DFT results

Within r²SCAN+SOC, InTi4 (Immm, orthorhombic) (remark: doubtful: it includes the strain energy of another functional's geometry) is found to have an E_f of -0.1 eV per atom.

WNiP (P-62m) was studied in HSE06 hybrid DFT, where its E_f equals -0.4 eV per atom.

Within HSE06 hybrid DFT, PbSnBeMgP4 (I-4, tetragonal) is found to have an E_f of -0.2 eV per atom.

A two-dimensional crystal of W3NbS7Se (Cm, monoclinic) (1 layer) was studied in vdW-DF-C09 (remark: doubtful: it includes the strain energy of another functional's geometry), where its E_f equals -1.0 eV per atom.